tetragonal Ca₂CuO₂Cl₂ (space group I4/mmm, no. 139), (100) surface, 7.7 Å thin film by DFT (PBEsol) => mean distance to the nearest neighbour 2.257 Å, distance between the film's outermost nuclei 6.768 Å, shortest distance between two atoms 1.897 Å
monoclinic In₂GaSe₃ (space group Cm, no. 8), 2D form, layer number N = 1 by PBE+D3(BJ) => mean distance to the nearest neighbour 2.581 Å, height between the outermost atoms 5.393 Å, lattice constant a 3.935 Å, lattice constant b 20.47 Å
orthorhombic NiAuSn₈ (space group C222, no. 21), (010) surface, 17.1 Å thin film by DFT-LDA => mean distance to the nearest neighbour 2.666 Å, distance between the film's outermost nuclei 14.05 Å, shortest distance between two atoms 2.587 Å
AlCu (space group R-3m), (11-20) surface, 6.9 Å film by DFT (PBEsol) => mean distance to the nearest neighbour 2.532 Å, distance between the film's outermost nuclei 5.610 Å, shortest distance between two atoms 2.463 Å
ThSiO4 (space group I41/amd), (110) surface, 10.1 Å film by r2SCAN meta-GGA => mean distance to the nearest neighbour 1.753 Å, distance between the film's outermost nuclei 9.387 Å, shortest distance between two atoms 1.627 Å
rhombohedral In₂Ga₂As₃Sb (space group R3m, no. 160), (112̄0) surface, 10.6 Å thin film by DFT (PBEsol) => mean distance to the nearest neighbour 2.532 Å, distance between the film's outermost nuclei 9.198 Å, shortest distance between two atoms 2.419 Å
In2Ga3PAs4 (space group R3m), (11-20) surface, 6.1 Å film by r2SCAN meta-GGA => mean distance to the nearest neighbour 2.447 Å, distance between the film's outermost nuclei 4.858 Å, shortest distance between two atoms 2.314 Å
orthorhombic PtPdSi₂ (space group Pmn2₁, no. 31), (100) surface, 5.3 Å thin film by DFT (PBEsol) => mean distance to the nearest neighbour 2.381 Å, distance between the film's outermost nuclei 3.398 Å, shortest distance between two atoms 2.362 Å
LiSi2N3 (space group Cmc21), (110) surface, 4.6 Å film by DFT-LDA => mean distance to the nearest neighbour 1.715 Å, distance between the film's outermost nuclei 3.535 Å, shortest distance between two atoms 1.641 Å
orthorhombic LiMgN (space group Pnma, no. 62), (001) surface, 7.5 Å thin film by DFT (PBEsol) => mean distance to the nearest neighbour 1.980 Å, distance between the film's outermost nuclei 6.767 Å, shortest distance between two atoms 1.831 Å
WP2 (space group Cmc21), (010) surface, 16.8 Å film by DFT (PBE) => mean distance to the nearest neighbour 2.290 Å, distance between the film's outermost nuclei 15.84 Å, shortest distance between two atoms 2.160 Å
Ra (space group Im-3m), (110) surface, 17.9 Å film by r2SCAN meta-GGA => mean distance to the nearest neighbour 4.517 Å, distance between the film's outermost nuclei 14.76 Å, shortest distance between two atoms 4.507 Å
PdNiGeSi (space group Pmn21), (100) surface, 6.9 Å film by DFT (PBEsol) => mean distance to the nearest neighbour 2.320 Å, distance between the film's outermost nuclei 5.191 Å, shortest distance between two atoms 2.261 Å
tetragonal MgTa₂O₆ (space group P4₂/mnm, no. 136), (001) surface, 18.4 Å thin film by DFT (PBEsol) => mean distance to the nearest neighbour 1.940 Å, distance between the film's outermost nuclei 17.67 Å, shortest distance between two atoms 1.850 Å
AgCl, (001)-oriented film, ≈11 Å thick, Ag → K substitution at the outermost Ag sites by DFT (PBEsol) (remark: doubtful) => mean distance to the nearest neighbour 2.728 Å, height between the outermost atoms 8.809 Å
hexagonal MoAl₅ (space group P6₃22, no. 182), (101̄0) surface, 4.2 Å thin film by r2SCAN meta-GGA => mean distance to the nearest neighbour 2.623 Å, distance between the film's outermost nuclei 2.942 Å, shortest distance between two atoms 2.592 Å
orthorhombic AuGa (space group Pnma, no. 62), (001) surface, 12.6 Å thin film by r2SCAN meta-GGA => mean distance to the nearest neighbour 2.609 Å, distance between the film's outermost nuclei 11.56 Å, shortest distance between two atoms 2.572 Å
tetragonal BaAl₄ (space group I4/mmm, no. 139), (100) surface, 13.6 Å thin film by DFT (PBEsol) => mean distance to the nearest neighbour 2.830 Å, distance between the film's outermost nuclei 11.51 Å, shortest distance between two atoms 2.635 Å
orthorhombic K₅Cl₃Br₂ (space group Immm, no. 71), (100) surface, 6.7 Å thin film by DFT (PBEsol) => mean distance to the nearest neighbour 3.088 Å, distance between the film's outermost nuclei 4.627 Å, shortest distance between two atoms 3.049 Å
orthorhombic Cs₂ZrPAs (space group Immm, no. 71), (100) surface, 7.8 Å thin film by DFT (PBE) => mean distance to the nearest neighbour 2.944 Å, distance between the film's outermost nuclei 6.073 Å, shortest distance between two atoms 2.433 Å
L11 NiCu, (101̄0) surface, 3.6 Å thin film by DFT (PBE) => mean distance to the nearest neighbour 2.416 Å, distance between the film's outermost nuclei 2.427 Å, shortest distance between two atoms 2.347 Å
GaAl3 (space group P21/m), (100) surface, 19.9 Å film by DFT (PBE) => mean distance to the nearest neighbour 2.832 Å, distance between the film's outermost nuclei 19.10 Å, shortest distance between two atoms 2.810 Å
trigonal CdHgSTe (space group P3m1, no. 156), (112̄0) surface, 8.7 Å thin film by DFT (PBEsol) => mean distance to the nearest neighbour 2.560 Å, distance between the film's outermost nuclei 7.508 Å, shortest distance between two atoms 2.460 Å
orthorhombic Hf₂Ni₃Si₄ (space group Cmce, no. 64), (110) surface, 4.8 Å thin film by r2SCAN meta-GGA => mean distance to the nearest neighbour 2.337 Å, distance between the film's outermost nuclei 3.819 Å, shortest distance between two atoms 2.199 Å